HSE06 hybrid DFT gives Ca₂CdSb₂ in Pnma, no. 62 a computed bandgap of 0.78 eV.

HSE06 hybrid DFT predicts that ZnCoSe2 in R3m has a computed bandgap of 2.32 eV.

r2SCAN meta-GGA predicts that Rh₃Tl in Pm3̄m, no. 221 has a computed bandgap of 0.00 eV.

r2SCAN meta-GGA gives Sr2Pt2In in C2/c a computed bandgap of 0.00 eV.

DD-r2SCANH with spin-orbit coupling predicts that sulvanite-type Cu₃TaTe₄ has a computed bandgap of 1.70 eV.

HSE06 hybrid DFT predicts that Cd₂B₂O₅ in P1̄, no. 2 has a computed bandgap of 4.41 eV.

r2SCAN+D3 gives Lu₂(CN₂)₃ in P6/mmm, no. 191 a computed bandgap of 3.15 eV.

DFT (PBE) gives MnRhSi in Pnma, no. 62 a computed bandgap of 0.00 eV.

r2SCAN meta-GGA predicts that Li₂PtF₆ in P4₂/mnm, no. 136 has a computed bandgap of 3.09 eV.

r2SCAN+rVV10 gives K2CrSe2 in Ibam a computed bandgap of 0.69 eV.

r2SCAN meta-GGA gives ScAl₃O₆ in R32, no. 155 a computed bandgap of 5.60 eV.

HSE06 hybrid DFT gives Cs2NaAcCl6 in Fm-3m a computed bandgap of 6.47 eV.

r2SCAN+U predicts that Cu3MnO6 in P-3m1 has a computed bandgap of 0.00 eV.

r2SCAN meta-GGA gives KLaNbMoO₆ in C2/m, no. 12 a computed bandgap of 1.06 eV.

r2SCAN meta-GGA gives SrCaAu₂Si₂ in P3̄m1, no. 164 a computed bandgap of 0.00 eV.

HSE06 hybrid DFT gives Cs₃As₂Br₉ in P3̄m1, no. 164 a computed bandgap of 2.55 eV.

r2SCAN meta-GGA gives NdZn₂Al₂ in I4/mmm, no. 139 (remark: 4f levels left out) a computed bandgap of 0.00 eV.

HSEsol predicts that Ba₃GeCl₂ in Fddd, no. 70 (without spin polarization) has a computed bandgap of 0.39 eV.

HSE06 hybrid DFT predicts that Al3CrO6 in R3 has a computed bandgap of 5.63 eV.

r2SCAN meta-GGA predicts that K₂MgNbF₆ in Fm3̄m, no. 225 has a computed bandgap of 1.43 eV.

r2SCAN meta-GGA predicts that RbBaTa₂S₆ in P3̄m1, no. 164 has a computed bandgap of 0.00 eV.

DFT (PBE) gives Cs₂SnO₂S in Cmcm, no. 63 a computed bandgap of 2.26 eV.

HSE06 hybrid DFT predicts that VO₂F in Cmcm, no. 63 has a computed bandgap of 2.84 eV.

DD-r2SCANH gives Ca(BH₄)₂ in P3₁21, no. 152 a computed bandgap of 10.63 eV.